DFT results

Calculations on the (210) surface of Tl3In2O5(OH)5 in Pmn21 with r²SCAN+rVV10 yield a surface energy σ of 1.01 J/m^2.

Calculations on the As$_4$Te$_4$ (120) surface in P2$_1$/c, No. 14 with DFT-r2SCAN yield a surface energy σ of 0.08 J/m^2.

Calculations on the (101) surface of BeGa2S4 in I-4 with DFT-r2SCAN (remark: may be polar) yield a surface energy σ of 0.60 J/m^2.

Calculations on the TaCoB (20-21) surface in P-62m, No. 189 with DFT-r2SCAN yield a surface energy σ of 3.27 J/m^2.

Experiment gives TiO2 (rutile, P42/mnm) a mean surface energy of 2.2 J/m² (calorimetry). With DFT-r2SCAN, we obtain for the TiO$_2$ (110) surface in I-42d, No. 122 (remark: perhaps lowered by a distortion) a surface energy σ of 1.02 J/m^2.

With r²SCAN+rVV10, we obtain for the (131) surface of Th4AuAs3 in Cmcm a surface energy σ of 1.23 J/m^2.

Calculations on the Fe$_3$Ga$_2$ (0001) surface in R-3m, No. 166 with DFT-r2SCAN yield a surface energy σ of 1.36 J/m^2.

Calculations on the (111) surface of Ba2PbWO6 in Fm-3m with DFT-r2SCAN yield a surface energy σ of 0.34 J/m^2.

Calculations on the (10-10) surface of LiLaGe in P63mc with DFT-r2SCAN yield a surface energy σ of 0.91 J/m^2.

With DFT-r2SCAN, we obtain for the Sc$_3$ZrO (110) surface in Cm, No. 8 a surface energy σ of 1.49 J/m^2.

Calculations on the Co$_2$TiIn (11-20) surface in P6$_3$/mmc, No. 194 with DFT-r2SCAN yield a surface energy σ of 1.87 J/m^2.

Calculations on the Fe$_8$Si (01-12) surface in R-3, No. 148 with DFT-r2SCAN yield a surface energy σ of 2.50 J/m^2.

Calculations on the (111) surface of half-Heusler LiInSn in F-43m with r²SCAN+rVV10 yield a surface energy σ of 0.68 J/m^2.

With DFT-r2SCAN, we obtain for the LiCa$_4$B$_3$N$_6$ (111) surface in Im-3m, No. 229 (remark: perhaps lowered by a distortion) a surface energy σ of 1.41 J/m^2.

With DFT-r2SCAN, we obtain for the Cs$_3$AgI$_2$ (101) surface in Cmcm, No. 63 a surface energy σ of 0.10 J/m^2.

With DFT-r2SCAN, we obtain for the MnGe (10-11) surface in P6$_3$/mmc, No. 194 a surface energy σ of 1.28 J/m^2.

Calculations on the ZrNb$_3$Fe$_6$Ga$_2$ (10-13) surface in P3m1, No. 156 with DFT-r2SCAN yield a surface energy σ of 2.44 J/m^2.

Calculations on the Zr$_6$Ta$_2$NbC$_2$N$_7$ (10-11) surface in R-3m, No. 166 with DFT-r2SCAN yield a surface energy σ of 2.21 J/m^2.

Calculations on the (001) surface of Cu2ZnFeAl3Te8 in Cmm2 with r²SCAN+rVV10 yield a surface energy σ of 0.42 J/m^2.

With DFT-r2SCAN, we obtain for the MgGaNOF$_6$ (110) surface in Ima2, No. 46 a surface energy σ of 0.51 J/m^2.

Calculations on the K$_4$HgP$_2$ (10-17) surface in R-3m, No. 166 with r²SCAN+rVV10 yield a surface energy σ of 0.34 J/m^2.

With DFT-PBEsol, we obtain for the Nb$_4$Mn$_6$NiBe (01-13) surface in P-3m1, No. 164 (spin-restricted) a surface energy σ of 3.25 J/m^2.

With DFT-r2SCAN, we obtain for the (113) surface of Ti4Mn2InSn in P-4m2 a surface energy σ of 1.52 J/m^2.

Calculations on the Be$_4$Ga$_2$Ge$_3$SiN$_{10}$ (061) surface in C2, No. 5 with DFT-r2SCAN (remark: may be polar) yield a surface energy σ of 3.14 J/m^2.